When intermetallic HfWCu4 (No. 216) (on the lattice of HfWZn4) is calculated with DFT-PBEsol, the net magnetization is 0.23 μ_B/atom.
When hafnium scandium manganese germanide (Hf2ScMn3Ge3) (No. 38) is calculated with DFT-r2SCAN, the net magnetization is 1.00 μ_B/atom.
We ran vdW-DF-C09 on Pd2Ni (I4/mmm) (+2% uniaxial strain along [001]) and found that its net magnetization is 0.47 μ_B/atom.
When intermetallic LaCoCd5 (No. 123) is calculated with PBEsol+SOC, the net magnetization is 0.18 μ_B/atom.
When wolframite-type NiMoO4 (-3% biaxial strain in the (001) plane, other dimensions held) is calculated with DFT-PBEsol (remark: not the ground state), the net magnetization is 0.33 μ_B/atom.
When VTeSe (P2/m) is calculated with r²SCAN+D3(BJ), the net magnetization is 0.40 μ_B/atom.
We ran DFT (LDA) on intermetallic V6Mn4CoPd (No. 139) and found that its net magnetization is 0.06 μ_B/atom.
We ran DFT (LDA) on L12 CrPd3 (remark: not the ground state) and found that its net magnetization is 0.61 μ_B/atom.
When intermetallic TaCo3 (No. 69) is calculated with DFT-PBEsol, the net magnetization is 0.51 μ_B/atom.
We ran optB86b-vdW on D019 Fe3Ga (-1.6% biaxial strain in the (10-10) plane) and found that its net magnetization is 1.53 μ_B/atom.
When cadmium lanthanum vanadium oxide (CdLa2VO6) (No. 148) is calculated with PBEsol+U, the net magnetization is 0.10 μ_B/atom.
When Mn4Zn3GaPb4 (Amm2) is calculated with DFT-HSE06 (remark: not the ground state), the net magnetization is 1.34 μ_B/atom.
We ran HISS on Nd2Ni2GeSi (P-6m2) and found that its net magnetization is 1.25 μ_B/atom.
We ran r²SCAN+rVV10 on NbFeCoSi (F-43m) and found that its net magnetization is 0.50 μ_B/atom.
When MnCdSe2 (R-3m) is calculated with DFT-PBEsol, the net magnetization is 0.63 μ_B/atom.
When CrAg3Se4 (P-43m) is calculated with BLYP, the net magnetization is 0.15 μ_B/atom.